Calculated properties

crystal; symmetry; case; measured; theory; remark; result
cubic GaP; -; -; formation enthalpy = -24.8 kcal/mol (sphalerite, 298 K, from cell with red phosphorus, emf); DFT-r2SCAN; doubtful: it includes the strain energy of another functional's geometry; enthalpy of formation -0.52 eV/atom
Sb2Te3; -; free-standing 2D crystal, uniaxial Δa/a0 = +1.6%, with a the shortest lattice vector; -; DFT-PBE; -; electron affinity 4.46 eV
TaNiGe; P4/nmm; -; -; MACE-MPA-0 (machine-learned potential); -; enthalpy of formation -0.16 eV/atom
AuLi3Sb2Sr; R3m, rhombohedral; -; -; MACE-MPA-0 (machine-learned potential); -; enthalpy of formation -0.72 eV/atom
GeNi3PtSi3; Pm, monoclinic; +1.5% axial strain in the [100] direction; -; DFT-PBEsol; -; "a 5.344 angstrom; lattice constant b 3.392 angstrom; c-axis length 5.735 angstrom; mass density 8.435 g/cm^3; average nearest-neighbor distance 2.323 angstrom; shortest Ge–X distance (X in the first shell) 2.361 angstrom"
BaCs2S4Zr; P-3m1, trigonal; at a pressure of 2 GPa; -; DFT-PBE; -; "a 4.026 angstrom; c-axis length 16.75 angstrom; mass density 4.397 g/cm^3; average nearest-neighbor distance 2.965 angstrom; shortest Zr–X distance (X in the first shell) 2.676 angstrom; d_max from Zr to its first coordination shell 2.676 angstrom"
HfS4Zr; P2/m, monoclinic; under biaxial strain of +1% in the (100) plane; -; PBE+D3(BJ); -; cell volume per atom 22.1 A^3/atom
Ni4Hg3Sn3; P2/m; -0.75% biaxial strain in the (001) plane; -; DFT (LDA); -; "N(E) within ~0.2 eV of EF 0.442 states/eV per atom; strain energy 0.924 meV/atom; half-trace of the in-plane stress tensor (compression negative) -1.194 GPa"
HfO6Pb2Ti; I4mm, tetragonal; at a pressure of 5 GPa; -; rev-vdW-DF2; -; cell volume per atom 13.0 A^3/atom
Mg5Se4Te; I-4m2, tetragonal; -; -; DFT-PBEsol; -; lowest q = 0 optical phonon frequency ν_opt (minus sign if imaginary) 41.42 cm^-1
AgAl5MoW; P4/mmm, tetragonal; -; -; DFT-PBEsol; -; computed bandgap 0.00 eV
N3TiZr2; P2_1/m, monoclinic; +2% biaxial strain in (010), no Poisson relaxation; -; DFT-PBEsol; -; "average nearest-neighbor distance 2.216 angstrom; shortest Ti–X distance (X in the first shell) 2.169 angstrom; d_max from Ti to its first coordination shell 2.274 angstrom"